Computed values

Compound  Space group  Case  Theory  Remark  Result
TiN  I4/mmm  under -4.5% of biaxial strain in the (001) plane  GGA-PBE  -  density of states within about 0.4 eV of the Fermi level 0.354 states/eV per atom
Pt2GeSi  Pm  -  r²SCAN  -  density of states within about 0.4 eV of the Fermi level 0.247 states/eV per atom
TaWO4  Cmmm  substitutional bromine on the oxygen site (BrO) (next to 2 Ta and 1 W), 12.5% Br  r²SCAN  doubtful: a reported test of magnetic order or of stability may not show what is said of it  density of states within about 0.4 eV of the Fermi level 0.370 states/eV per atom
ThFe4Al8  C2/m  neutral iron-on-aluminum antisite defect (FeAl) (14-fold site), 26-atom cell  GGA-PBEsol  doubtful: it relaxed to a cell whose proportions differ from the given one's by over 8%  density of states within about 0.4 eV of the Fermi level 0.643 states/eV per atom; spin polarisation near the Fermi level -30.82 %; net spin moment of the cell 13.5 μB; largest spin moment on one atom 2.311 μB
9R Li  R-3m  neutral Li vacancy (site 1 of 2), 48-atom cell  LAK  -  density of states within about 0.4 eV of the Fermi level 0.410 states/eV per atom
MoNbS2Se2  P-6m2  -  LDA  -  density of states within about 0.4 eV of the Fermi level 0.418 states/eV per atom
ordered In0.5Ga0.5Te  P4/mmm  neutral gallium-on-tellurium antisite defect (GaTe) (next to 4 Ga and 2 In), 32-atom cell  r2SCAN+SOC  -  density of states within about 0.4 eV of the Fermi level 0.353 states/eV per atom
NbW2MoSe8  Pmm2  substitutional antimony on the selenium site (SbSe) (next to 2 Nb and 1 W), 6.25% Sb  LDA  doubtful: the average over energy may be far from the value at the Fermi level itself, and can even change the other way  density of states within about 0.4 eV of the Fermi level 0.285 states/eV per atom
Ni6CuIn2Au3  Pmm2  -  GGA-PBE  -  density of states within about 0.4 eV of the Fermi level 0.799 states/eV per atom
PbSnSSe  P3m1  -  rev-vdW-DF2  doubtful: the average over energy may be far from the value at the Fermi level itself, and can even change the other way  density of states within about 0.4 eV of the Fermi level 0.071 states/eV per atom
PdNiSi  P31m  -  r²SCAN  -  density of states within about 0.4 eV of the Fermi level 0.265 states/eV per atom
cubic Laves phase YRh2  -  substitutional lanthanum on the yttrium site (LaY), 25% La  GGA-PBEsol  -  density of states within about 0.4 eV of the Fermi level 0.689 states/eV per atom
ZrN  P63/mmc  substitutional carbon on the nitrogen site (CN), under +0.8% of biaxial strain in the (0001) plane, 1 in 18  optB88-vdW  -  density of states within about 0.4 eV of the Fermi level 0.266 states/eV per atom
WGe2  I4/mmm  Ta substituting for W, 20% Ta  MS2  -  density of states within about 0.4 eV of the Fermi level 0.317 states/eV per atom
TaNbSe2Te2  P-6m2  neutral tellurium vacancy (VTe), 24-atom cell  GGA-PBEsol  doubtful  density of states within about 0.4 eV of the Fermi level 0.690 states/eV per atom
ordered Ta0.25Nb0.75N  P-6m2  neutral niobium vacancy (VNb) (site 2 of 2), 32-atom cell  optB88-vdW  -  density of states within about 0.4 eV of the Fermi level 0.260 states/eV per atom
HfNb3Al2C2  P3m1  substitutional scandium on the niobium site (ScNb) (site 2 of 3), 1 in 12  AM05  -  density of states within about 0.4 eV of the Fermi level 0.337 states/eV per atom
ordered Sn0.375Si0.625  R3m  under +1.6% of biaxial strain in the (0001) plane  LDA  -  density of states within about 0.4 eV of the Fermi level 0.070 states/eV per atom
MoReS4  C2/m  -  r2SCAN+rVV10  -  density of states within about 0.4 eV of the Fermi level 0.395 states/eV per atom
ZrNiAl  P-62m  substitutional gallium on the aluminum site (GaAl), 16.7% Ga  GGA-PBE  -  density of states within about 0.4 eV of the Fermi level 0.590 states/eV per atom
VNbC2  C2/m  -  r²SCAN  -  density of states within about 0.4 eV of the Fermi level 0.442 states/eV per atom
WMoN2  Pmc21  neutral N vacancy (next to 2 Mo and 4 W), 32-atom cell  optB88-vdW  -  density of states within about 0.4 eV of the Fermi level 0.399 states/eV per atom
CsCl-type RuAl  -  neutral aluminum vacancy (VAl), 32-atom cell  GGA-PBEsol  -  density of states within about 0.4 eV of the Fermi level 0.842 states/eV per atom
Hf4Al2CN  P-3m1  neutral Hf vacancy (next to 3 N), 32-atom cell  GGA-PBEsol  -  density of states within about 0.4 eV of the Fermi level 0.350 states/eV per atom
Hf2IrPtSi2  Pmc21  neutral silicon interstitial (Si_i), 24-atom cell  vdW-DF-cx  -  density of states within about 0.4 eV of the Fermi level 0.334 states/eV per atom
BaFe2PAs  I4mm  -  vdW-DF-cx  -  density of states within about 0.4 eV of the Fermi level 0.716 states/eV per atom
ordered Hf0.75Zr0.25N  Pmmm  neutral interstitial carbon (C_i), 32-atom cell  GGA-PBEsol  -  density of states within about 0.4 eV of the Fermi level 0.276 states/eV per atom
Hf2Ni2Al  P4/mbm  -  GGA-PBE  -  density of states within about 0.4 eV of the Fermi level 0.626 states/eV per atom
Hf3Ge2  P4/mbm  neutral interstitial boron (B_i), 30-atom cell  GGA-PBE  -  density of states within about 0.4 eV of the Fermi level 0.559 states/eV per atom
Ac3In  P63/mmc  neutral Ac vacancy, 24-atom cell  r²SCAN  -  density of states within about 0.4 eV of the Fermi level 1.069 states/eV per atom
Si4Ge3C  P3m1  -  AM05  -  density of states within about 0.4 eV of the Fermi level 0.122 states/eV per atom
Ru2Ir5Co5  P3m1  Pt substituting for Ir (site 1 of 5), 20% Pt  BLYP  -  density of states within about 0.4 eV of the Fermi level 1.180 states/eV per atom; spin polarisation near the Fermi level -11.76 %; net spin moment of the cell 7.543 μB; largest spin moment on one atom 1.735 μB